r2SCAN meta-GGA predicts that hexagonal Na$_{6}$Pd$_{2}$As (P$\bar{6}$2m, #189) has a solar-weighted absorptance of a planar surface of 45 %, a −Re(ε)/Im(ε) at a wavelength of 633 nm of 0.13, a reflectance at 633 nm of 61 %, a visible light transmission (VLT) at 10 nm film thickness of 41 %, a reflectance difference between polarizations at 633 nm of 25 points and an E$_{p}$,mid/E$_{p}$,max of the three principal plasma energies of 0.37. r2SCAN+rVV10 predicts that cubic ZnIn2S4 (Fd-3m) has a lowest optical phonon frequency at Γ of 52 1/cm and a highest vibrational frequency of 363 1/cm.